* the gas-phase dissociative electron attachment e⁻ + Hf(NH2)(NMe2)2 → Hf(NMe2)2 + NH2⁻: B2GP-PLYP-D3(BJ)//ωB97X-D3(BJ) (remark: not checked against measurements) thermodynamic energy threshold E$_{thr}$ at 0 K 3.62 eV
* H-terminated Si$_{0.25}$Ge$_{0.75}$(001)-(2×1) apart from the reaction site, reaction Cl* + H* → HCl(g) (recombinative desorption) at the two atoms of one dimer (Si-Cl and Si-H), 2.51 nm² cell: r2SCAN+rVV10 (remark: not checked against measurements; one random arrangement of the alloy) reaction energy with products at infinite separation 3.01 eV, pre-desorption reaction energy (to adsorbed products) 2.74 eV, energy of desorption of the gaseous product 0.28 eV
* gas-phase reaction ZnMe(NHiPr) → ZnMe + NHiPr: PBE0-D3(BJ) R(Zn-N_LG) in the reactant, LG = leaving group 1.806 angstrom, total Wiberg-Mayer bond order to the leaving ligand 0.50, relaxed bond stiffness (inverse compliance) of the bond being cleaved 333 N/m, atoms-in-molecules (AIM) charge on the leaving ligand in the reactant -0.55 e, bond snapping energy (electronic, unrelaxed fragments) 331 kJ mol⁻¹
* breaking of the germanium–germanium bond in Ge(GeH$_3$)(OH)$_2$-GeH$_3$ (a molecular model of germanium) by the HF$_2$⁻ anion with the NH$_4$⁺ cation in water, 3 further explicit waters, etchant at 1 mol/L, its parts already together, direct path with no adduct: r2SCAN-D4/SMD//B3LYP-D4 (remark: this method missed its lab check; ωB97M-V's barriers for Ge and SiGe are far above those from measured etch rates) maximum Gibbs energy rise from the reactants or any minimum to a later transition state at 25 °C 115.5 kJ mol⁻¹, log10(k$_{Eyring}$/s⁻¹) per bond at 25 °C with 1 mol/L pre-associated etchant -7.4
* zinc blende GaN with Be on 4.17% of the cation sites and O on 4.17% of the anion sites, stress-free, one quasi-random Ga46Be2N46O2 cell: PBEsol (remark: not checked against measurements) energy referenced to the wurtzite polymorph 11.9 meV per formula unit
* I_Al defect in the topmost plane of the Al-terminated (110) surface of Al$_3$Ti, I relaxes off the site: RPBE on rescaled rev-vdW-DF2 geometries (remark: the same calculation in rev-vdW-DF2 missed its lab check on pure metals) E$_{sub}$ (I from HI(g) − ½H$_2$(g), Al to Al(s)) -0.22 eV, segregation energy ΔE$_{seg}$ referenced to a like site 5.4 Å beneath the surface (negative values favour this site) -2.71 eV
* bare α-Al2O3(0001), O atom (in C2F3O2; bonded to C; accepting an H bond from O) of reacted CF3COOH (split into C2F3O2 (on Al) and H (on O)), coverage 0.73 per nm²: r2SCAN ΔSCF on r2SCAN+rVV10 geometries (remark: not checked against measurements; other products may be lower; less sure, as electrons probably drifted into a level that the hole pulls down) O 1s core-level shift with respect to C-bound O in gaseous CF$_3$COOH -2.06 eV, final-state term of ΔBE(O 1s) vs. gas-phase CF$_3$COOH (reference O bonded to C) -1.39 eV
* amorphous TiO2 with 4.1 OH per nm², reaction O-H* + TiCl4 → O-TiCl3* + HCl at a full inhibitor layer of aniline (bound by aniline + OH* → C6H6N* + H2O; 2.7 per nm²), 1.46 nm² cell: r2SCAN+rVV10 (remark: not checked against measurements; one patch of a glass that a learned potential made) E$_{TS}$ relative to the separated reactants -1.04 eV, activation barrier relative to the adsorbed state 0.84 eV, ΔE‡ shift of the TS level by the inhibitor (inhibited − uninhibited, best site on each) 0.04 eV, reaction energy to the adsorbed products, relative to the separated reactants -1.04 eV, net reaction energy with reactants and products at infinite separation -0.70 eV